Simulation summary

Compound & Space group & Case & Functional & Calculated maximum gap around the Fermi energy [eV] & Calculated highest occupied to lowest unoccupied eigenvalue gap [eV] \\
\hline
monoclinic Ga4Al3P2As5 & Cm, no. 8 & neutral As vacancy (site 5 of 5), cell size N_atoms = 42 & PBEsol & 0.662 & 0.000 \\